We ran r2SCAN on a neutral lead-on-selenium antisite defect (PbSe) in ordered PbSe0.5Te0.5 [P4/nmm] (32-atom host supercell) and found that its average outward relaxation of the first-neighbor shell around the defect is 0.083 angstrom and its maximum host-atom displacement is 0.209 angstrom.